compound  symmetry  case  theory  result  experimental value
Hf4TiSe5Te5  P3m1, trigonal  +0.75% [1-100] uniaxial strain  r²SCAN+rVV10  lattice constant a 3.837 Å; lattice constant c 32.51 Å; density 7.222 g/cm³; mean distance to the nearest neighbour 2.730 Å; shortest distance from Se to its first shell of neighbours 2.570 Å; longest distance from Se to its first shell of neighbours 2.690 Å  -
Ga4Al2PSb5  R3, rhombohedral  -  HSE  lattice constant a 7.362 Å; lattice constant c 21.02 Å; density 4.912 g/cm³; mean distance to the nearest neighbour 2.543 Å; shortest distance from Sb to its first shell of neighbours 2.617 Å; longest distance from Sb to its first shell of neighbours 2.688 Å  -
C22H14N2  P21/c  at 4.5 GPa  r²SCAN+D3(BJ)  lattice constant a 8.681 Å; lattice constant b 4.947 Å; lattice constant c 14.39 Å; density 1.742 g/cm³; mean distance to the nearest neighbour 1.153 Å; shortest distance from N to its first shell of neighbours 1.010 Å  -
CoNi5S8  F-43m, cubic  -  r²SCAN  lattice constant a 9.353 Å; density 4.942 g/cm³; mean distance to the nearest neighbour 2.177 Å; shortest distance from S to its first shell of neighbours 2.127 Å; longest distance from S to its first shell of neighbours 2.279 Å  -
C8H4N2Se2  P21/c, monoclinic  -  HSE06+D3  lattice constant a 4.170 Å; lattice constant b 15.81 Å; lattice constant c 7.416 Å; density 2.307 g/cm³; mean distance to the nearest neighbour 1.280 Å; β of the conventional cell 122.6 °  -
Zr10Cu4InGa  Cmmm, orthorhombic  under 10 GPa  r²SCAN  lattice constant a 5.965 Å; lattice constant b 16.03 Å; lattice constant c 5.964 Å; density 7.869 g/cm³; mean distance to the nearest neighbour 2.819 Å; shortest distance from Ga to its first shell of neighbours 2.982 Å  -
Ga8P4As3Sb  P3m1, trigonal  -  r²SCAN  lattice constant a 3.959 Å; lattice constant c 26.15 Å; density 4.811 g/cm³; mean distance to the nearest neighbour 2.403 Å  -
N  C2/c  at 6 GPa  HSE06+D3  lattice constant a 5.476 Å; lattice constant b 3.451 Å; lattice constant c 6.265 Å; density 1.683 g/cm³; mean distance to the nearest neighbour 1.100 Å; shortest distance from N to its first shell of neighbours 1.100 Å  N2 (solid) at ambient pressure: density = 1.026 g/cm³ (solid)
TiTaCo  Fmmm, orthorhombic  biaxially strained by +1.5% in the (010) plane  r²SCAN  lattice constant a 5.114 Å; lattice constant b 8.255 Å; lattice constant c 8.599 Å; density 10.53 g/cm³; mean distance to the nearest neighbour 2.556 Å; shortest distance from Co to its first shell of neighbours 2.535 Å  -
Nb2Cr2CN2  Imm2, orthorhombic  -  r²SCAN  lattice constant a 4.242 Å; lattice constant b 4.326 Å; lattice constant c 8.466 Å; density 7.050 g/cm³; mean distance to the nearest neighbour 2.088 Å  -
BaHSeBr  P63mc, hexagonal  -  r²SCAN  lattice constant a 5.434 Å; lattice constant c 9.625 Å; density 4.011 g/cm³; mean distance to the nearest neighbour 2.367 Å  -
BaCoO2  Cmme, orthorhombic  biaxially strained by -1.5% in the (010) plane  GGA-PBEsol  lattice constant a 5.349 Å; lattice constant b 5.500 Å; lattice constant c 7.543 Å; density 6.831 g/cm³; mean distance to the nearest neighbour 2.125 Å; shortest distance from Ba to its first shell of neighbours 2.579 Å  -
ZrSn3S5Te3  P3m1, trigonal  under 1.5 GPa  r²SCAN+D3(BJ)  lattice constant a 3.773 Å; lattice constant c 24.44 Å; density 5.458 g/cm³; mean distance to the nearest neighbour 2.663 Å; shortest distance from Zr to its first shell of neighbours 2.543 Å; longest distance from Zr to its first shell of neighbours 2.543 Å  -
NaLi2IrH6  P-3m1  -  HSE  lattice constant a 4.814 Å; lattice constant c 5.801 Å; density 3.353 g/cm³; mean distance to the nearest neighbour 1.787 Å  -
PdNi2B  Cmcm  -  r²SCAN  lattice constant a 2.965 Å; lattice constant b 8.319 Å; lattice constant c 6.674 Å; density 9.465 g/cm³; mean distance to the nearest neighbour 2.092 Å; shortest distance from Pd to its first shell of neighbours 2.265 Å  -
monoclinic benzene (C6H6)  P21/c  at 4 GPa  HSE06+D3  lattice constant a 5.190 Å; lattice constant b 5.158 Å; lattice constant c 7.233 Å; density 1.418 g/cm³; mean distance to the nearest neighbour 1.079 Å; shortest distance from C to its first shell of neighbours 1.079 Å  -
C4H12Br4CuN2  C2/c, monoclinic  under 6 GPa  HSE06+D3  lattice constant a 9.966 Å; lattice constant b 6.395 Å; lattice constant c 15.20 Å; density 3.457 g/cm³; mean distance to the nearest neighbour 1.345 Å; shortest distance from N to its first shell of neighbours 1.030 Å  -
CsRbO2  C2/c, monoclinic  -  HSE  lattice constant a 7.350 Å; lattice constant b 7.575 Å; lattice constant c 7.090 Å; density 4.228 g/cm³; mean distance to the nearest neighbour 2.179 Å  -
SnGeS2Se2  Cm, monoclinic  biaxially strained by +2% in the (100) plane  HSE06+D3  lattice constant a 13.70 Å; lattice constant b 3.685 Å; lattice constant c 6.391 Å; density 4.794 g/cm³; mean distance to the nearest neighbour 2.512 Å; shortest distance from Ge to its first shell of neighbours 2.448 Å  -
Ca2AsI  P3m1, trigonal  -  r²SCAN  lattice constant a 4.450 Å; lattice constant c 8.055 Å; density 3.389 g/cm³; mean distance to the nearest neighbour 2.976 Å; shortest distance from I to its first shell of neighbours 3.147 Å; longest distance from I to its first shell of neighbours 3.297 Å  -
Fe2PdNi6  C2/m, monoclinic  -  GGA-PBEsol  lattice constant a 7.922 Å; lattice constant b 3.535 Å; lattice constant c 7.520 Å; density 9.473 g/cm³; mean distance to the nearest neighbour 2.448 Å; β of the conventional cell 108.3 °  -
YMoNi11  Imm2, orthorhombic  -  GGA-PBE  lattice constant a 4.666 Å; lattice constant b 8.244 Å; lattice constant c 8.330 Å  -
Pb2Mg6Se4Te3S  Fmm2, orthorhombic  biaxially strained by -3% in the (001) plane  HSE  lattice constant a 8.491 Å; lattice constant b 8.612 Å; lattice constant c 26.76 Å; density 4.381 g/cm³; mean distance to the nearest neighbour 2.629 Å; shortest distance from Te to its first shell of neighbours 2.745 Å  -
Rh  Fm-3m  -1.2% uniaxial strain along [111]  r²SCAN  lattice constant a 3.791 Å; density 12.55 g/cm³; mean distance to the nearest neighbour 2.668 Å; shortest distance from Rh to its first shell of neighbours 2.668 Å; longest distance from Rh to its first shell of neighbours 2.694 Å; mean transverse strain 0.260 %  unstrained Rh (Fm-3m): density = 12.41 g/cm³ (wrought metal); unstrained Rh (fcc, Fm-3m): a = 3.804 Å (298 K)